copper dialuminide (#140), randomly placed Ge atoms on Al sites, 2.9 per 100 lattice sites, or 4% of the Al sites, atoms at rest, averaged over directions / PBEsol + Kubo-Greenwood (remark: may be somewhat high, as the method gives the perfect crystal a resistivity too) / residual (zero-temperature) resistivity: 4.6 micro-ohm cm / specific residual resistivity of the defects ρ_0/c: 1.6 μΩ cm per % of sites
indium phosphide, P antisite on the In site next to an In vacancy, charge 0, spin 1/2, about Cs symmetry, nucleus: P with 4 In at 2.56 to 2.58 Å, 4.07 Å from the atom with the most spin, mean of 2 alike / HSE06 hybrid DFT (remark: a lower, rearranged state exists; the isotropic part lacks core polarization) / ³¹P A-tensor principal component of least magnitude: 18.9 MHz / middle principal phosphorus-31 HFC value by magnitude: 19.5 MHz / largest-magnitude eigenvalue of A(³¹P): 64.0 MHz